Simulation summary

Compound & Symmetry & System & Functional & Result \\
\hline
ordered Ba₀.₂₅Sr₀.₇₅S & Cmmm & - & PBEsol+D3 & calculated max. energy gap near E_F 2.236 eV; calculated energy of the lowest unoccupied state relative to the highest occupied state 2.236 eV \\
PtCu3 & Pm-3m & As substituting for Cu, 1 in 24 & PET-OMAD-S (machine-learned potential) & substitution energy -0.12 eV \\